Computed values

We ran HSE06-D3(BJ)//r²SCAN+rVV10 on BCl3 adsorbed on methylated amorphous SiO2 (a model of SiOCH), with 2.8 Si-CH3 and 1.4 OH per nm² (1.45 nm² cell) (remark: not checked against measurements; one patch of a glass that a learned potential made; the slab may have a lower form) and found that its molecular ΔE_ads (negative for binding) is -0.52 eV.